Computed values

r²SCAN run on BeSiP2 [P-4m2] finished: ρ = 2.47 g/cm3, energy relative to the most stable decomposition products = 8 meV/atom, atomization energy per atom = 4.25 eV per atom
PBEsol run on Mg₄RhCu₆Si₆ [No. 229] finished: total magnetic moment per atom = 0.0 Bohr magnetons per atom
r²SCANh run on SrYBi₃Nb₂O₁₁Te [No. 4] finished: total magnetic moment per atom = 0.0 Bohr magnetons per atom
r²SCAN run on half-Heusler LiAlSi (110) finished: specific surface energy = 0.9 J/m²
r²SCAN+rVV10 run on BaAu₂SiTe₄ (031) [No. 23] finished: specific surface energy = 0.4 J/m²
r²SCAN, quasi-harmonic to first order run on Y₂HfO₅ [No. 63] finished: r²SCAN orientation-averaged coefficient of linear thermal expansion at room temperature = 4.2 10⁻⁶/K, r²SCAN mean coefficient of linear thermal expansion (CLTE) between 300 and 1000 K = 5.3 10⁻⁶/K, thermodynamic Gruneisen parameter γ_th at room temperature from the r2SCAN meta-GGA = 0.90, constant-volume thermal pressure coefficient at room temperature from the r2SCAN functional = 1.89 MPa/K
the Bethe-Salpeter equation (on r²SCAN's bands, from G0W0's gap) run on K₂NaMoO₃F₃ [No. 146], gap: G0W0 finished: calculated optical gap (first bright exciton, based on the G₀W₀ band gap) = 5.21 eV
r²SCAN run on Mg₄CuAg₃Sb₄ [No. 9] finished: bulk modulus = 65 GPa
r²SCAN run on Ba₂Ti₃Nb₅O₁₂ [No. 99] finished: volume per atom = 13 Å³ per atom
r²SCAN+U run on ZnNi₃O₄ [No. 221], temperature: 300 (remark: without scattering by spins) finished: lattice thermal conductivity along the most conductive direction at room temperature (BTE, r2SCAN+U) = 28.66 W/m-K, κ_l,avg (300 K, isotopically pure, BTE, r²SCAN+U) = 29.34 W/m-K, κ_L along a at room temperature (BTE, r2SCAN+U) = 28.66 W/m-K, lattice thermal conductivity along the b axis at room temperature (BTE, r2SCAN+U) = 28.66 W/m-K, c-axis lattice thermal conductivity at room temperature from the Boltzmann transport equation with r2SCAN+U = 28.66 W/m-K
r²SCAN run on NdRhSe3 [Cmcm] finished: volume per atom = 21 Å³ per atom
Boltzmann equation in r²SCAN+rVV10 run on CuAsTeSe [Pnma], temperature: 300 finished: average lattice thermal conductivity at room temperature from the Boltzmann transport equation with r2SCAN = 1.99 W/m-K, lattice contribution to the thermal conductivity along the least conducting axis at room temperature, calculated by solving the BTE with the r²SCAN functional = 0.87 W/m-K, max/min LTC anisotropy at room temperature (DFT-r2SCAN + BTE) = 3.09, ⟨Γ/ω⟩ (phonon BTE, r2SCAN, 300 K) = 3.01 %, relative coherence contribution to the lattice thermal conductivity at room temperature (BTE, r2SCAN) = 5.59 %
r²SCAN run on Be₆SiO₈ [No. 121] finished: total magnetic moment per atom = 0.0 Bohr magnetons per atom
r²SCAN run on Ba3Hg3Sb4 [I-43d] finished: total magnetic moment per atom = 0.0 Bohr magnetons per atom
r²SCAN run on SrNb2O6 [P21/c], (10-1) surface finished: specific surface energy = 1.0 J/m²
r²SCAN run on BeCdZn2P4 [P21], (001) surface finished: specific surface energy = 0.6 J/m²
r²SCAN run on Co₄Be₁₇Al₃ [No. 215] finished: ρ = 3.80 g/cm3, energy relative to the most stable decomposition products = 5 meV/atom, atomization energy per atom = 4.21 eV per atom, Fermi-level density of states = 0.18 per eV per atom
r²SCAN, with independent particles run on Y8Ir13Cu3 [R-3m] finished: 193 nm k value of the film = 1.97, Re(ñ) of the film at 193 nm = 1.66, thickness needed to block 193 nm light to OD 3 = 55 nm
a photodiode's simulation (drift-diffusion, with HSE06's gap and AMSET on r²SCAN's bands) run on Cs₂MgH₂F₂ [No. 139], wavelength: 248, thickness: 2000, diameter: 50, bias: 3, gap: HSE06, bands: semilocal finished: photodiode cut-off frequency = 0.61 GHz, quantum efficiency at a wavelength of 248 nm = 85 %, bandwidth-efficiency product = 0.52 GHz, saturation current density J_sat = 144.8 A/cm²
r²SCAN run on LiCa₂NiH₆ [No. 225] finished: E_f = -0.5 eV per atom
r²SCAN+rVV10 run on Ga2SnBi2 [I4/mmm], (103) surface (remark: perhaps lowered by a distortion) finished: specific surface energy = 0.5 J/m²
DD-r²SCANH with spin-orbit coupling run on GaN [No. 160] finished: calculated energy gap = 3.6 eV; vs experimental value: GaN (2H, P63mc): band gap 3.4 eV
r²SCAN run on NiBeSi [No. 129] finished: volume per atom = 12 Å³ per atom
r²SCAN+U run on LiMg₂Ni₄AlO₈ [No. 139] finished: total magnetic moment per atom = 0.0 Bohr magnetons per atom
HSE06 run on Y₂BeO₄ [No. 62] finished: calculated energy gap = 5.8 eV
r²SCAN+rVV10 run on B2 LuCu finished: volume per atom = 19 Å³ per atom
r²SCAN run on ringwoodite (Mg₂SiO₄), temperature: 300 finished: largest eigenvalue of κ_lat (r2SCAN, phonon BTE, T = 300 K) = 33.34 W/m-K, average LTC at room temperature excluding isotope scattering, from r2SCAN Boltzmann transport calculations = 34.60 W/m-K, fractional four-phonon contribution to the inverse lifetime of heat-carrying phonons at room temperature from Boltzmann transport theory at the r2SCAN level = 3.5 %, thermal-conductivity-weighted median phonon mean free path at room temperature from r2SCAN BTE calculations = 61.7 nm, a-axis lattice thermal conductivity at room temperature (r2SCAN, phonon BTE) = 33.34 W/m-K, r2SCAN lattice thermal conductivity κ_L in the b direction at room temperature from the phonon Boltzmann equation = 33.34 W/m-K; vs experimental value: Mg2SiO4 (forsterite, Pnma): thermal conductivity 3 W/(m K) (ceramic, 298 K)
r²SCAN run on V₃BC₂ [No. 63], spin-orbit: if heavy finished: α²F-weighted log-average phonon energy from r2SCAN, including any correction for SOC = 35.5 meV, r2SCAN London penetration depth λ_L in the clean limit, including any SOC correction = 68 nm, ξ_0 (clean limit, r2SCAN + any SOC correction) = 132 nm, spread of the SC gap Δ(k) over the FS (r2SCAN, incl. any SOC correction) = 150 %, λ_ep⟨(ħω)²⟩ in r²SCAN, including any correction for spin–orbit coupling = 1026 meV²
HSE06 run on CaGa₃N₃ [No. 160] finished: valence band complexity factor N_v*K* from HSE06 = 3.1, smallest eigenvalue of the HSE06 hole effective mass tensor = 0.19 mₑ, largest principal hole effective mass (HSE06) = 2.66 mₑ, minimum vertical separation between the two highest valence bands near the VBM (HSE06) = 0.79 eV, assured HSE06 complexity factor for holes = 3.1, assured m*_DOS,h (HSE06) = 1.06 mₑ
r²SCAN0, of the electrons alone, at long wavelengths run on Na₁₄Ho₁₃F₅₃ [No. 1] finished: refractive index = 1.432, optical birefringence = 0.019
r²SCAN's bands fitted to HSE06's (with spin-orbit coupling) run on TlCuO [No. 119], temperature: 600, bands: hse06, carriers: electrons, doping: 19 finished: band gap used in the calculation (HSE06 with spin-orbit coupling) = 1.38 eV
r²SCAN run on Sr₂HgGe [No. 225] (remark: without spin-orbit coupling) finished: calculated energy gap = 0.2 eV